Compound & Symmetry & Case & Theory & Remark & Result \\
\hline
Ti2Cu2O & P-3m1 & (11-22) surface & r2SCAN & - & electron work function 3.32 eV \\
Cs3LaH6 & Fm-3m & - & HSE06 & - & formation energy -0.23 eV atom⁻¹ \\
Sc2NiAl4Ge2 & I4/mmm & - & r2SCAN & - & net magnetic moment μ 0.00 μ_B/atom \\
LiCoV4O8 & R3m & - & r2SCAN & - & B0 179 GPa \\
ScTcN2 & Pnma & - & r2SCAN & - & density 6.81 g/cc; decomposition energy (negative if stable) 32 meV/atom; cohesive energy 6.10 eV atom⁻¹; DOS at EF 0.18 per eV per atom \\
RbYTi2O6 & P4/mmm & - & r2SCAN+rVV10 & - & formation energy -3.35 eV atom⁻¹ \\
PrMnNi4 & Cmmm & - & r2SCAN & 4f moments left out & net magnetic moment μ 0.81 μ_B/atom \\
Ir16Si9 & Fm-3m & - & PBEsol & - & volume per atom 14.3 A^3/atom \\